## Mo3Se4Te2 (space group P3m1, No. 156), external pressure of 1 GPa
GW (G0W0@r²SCAN) results
calculated smallest direct gap: 1.211 eV

## InSbS2 (space group R3m)
hybrid DFT (HSE06) results
calculated smallest direct gap: 0.860 eV

## GaB3N2P2, ultrathin sheet, uniaxial strain of +2% in the sheet plane, transverse to the shortest primitive vector
WC results
calculated smallest direct gap: 2.203 eV

## C31H27NO (space group P1, No. 1), +1.2% equibiaxial strain in (100)
DD-RSH-CAM results
calculated smallest direct gap: 4.355 eV

## Tl2AuI3Br2 (space group P-1)
GW (G0W0@r²SCAN) results
calculated smallest direct gap: 1.168 eV

## Rb2Na2Au2SbP (space group Pm, No. 6)
hybrid DFT (HSE06) results
calculated smallest direct gap: 1.363 eV
median energy of the optical transitions: 3.414 eV

## CH6N3O4Re (space group P-1, No. 2), external pressure of 6 GPa
r²SCAN-L results
calculated smallest direct gap: 3.122 eV

## davemaoite (CaSiO3) (space group Pm-3m, No. 221), -3% axial strain in the [001] direction
DD-RSH-CAM results
calculated smallest direct gap: 8.623 eV

## HfSnS4 (space group C2/m, No. 12)
HSE06+D3(BJ) results
calculated smallest direct gap: 1.575 eV

## Li3SbS3 (space group R-3)
hybrid DFT (HSE06) results
calculated smallest direct gap: 3.047 eV

## Cd3ZnS2Se2 (space group P3m1, No. 156)
DFT (r2SCAN) results
calculated smallest direct gap: 1.155 eV

## KB2AsO6 (space group R-3, No. 148)
hybrid DFT (HSE06) results
calculated smallest direct gap: 6.031 eV
shear modulus (Hill average): 47.31 GPa
Young's modulus (Hill average): 116.9 GPa
elastic constant C11: 252.5 GPa
elastic constant C12: 35.87 GPa
elastic constant C13: 33.87 GPa